Calculated properties

r²SCAN+rVV10 run on tetragonal Rb2TiBr4F2 (I4/mmm) finished: energy of formation = -2.3 eV/atom
r²SCAN+U+rVV10 run on rhombohedral FeInO3 (iron indium oxide) (R3m) finished: energy of formation = -1.8 eV/atom
r²SCAN run on PaPtSi (P63/mmc) finished: energy of formation = -1.0 eV/atom
r²SCAN run on cubic Fe3ZrN4 (iron zirconium nitride) (Pm-3m) finished: energy of formation = -0.5 eV/atom
r²SCAN run on trigonal LiLuTe2 (lithium lutetium telluride) (P-3m1) finished: energy of formation = -1.5 eV/atom
r²SCAN run on CaNiRh2B2 (Cmmm) finished: energy of formation = -0.6 eV/atom
r²SCAN+rVV10 run on monoclinic BeSc(OH)5 (Cc) finished: energy of formation = -2.0 eV/atom
r²SCAN run on rhombohedral Ba2CaUO6 (barium calcium uranium oxide) (R-3) finished: energy of formation = -3.4 eV/atom; vs expt.: Ba2CaUO6 (perovskite type): formation enthalpy = -3295.8 kJ/mol (298.15 K, solution calorimetry)
GGA-PBE run on orthorhombic Li2MnH5 (lithium manganese hydride) (Cmcm) finished: energy of formation = -0.2 eV/atom
r²SCAN run on rhombohedral intermetallic Ba2Pd6Zn11 (R-3m) finished: energy of formation = -0.4 eV/atom
r²SCAN run on cubic Hg2Zn2OF6 (Fd-3m) finished: energy of formation = -2.0 eV/atom
GGA-PBE run on orthorhombic YWB4 (yttrium tungsten boride) (Cmmm) finished: energy of formation = -0.6 eV/atom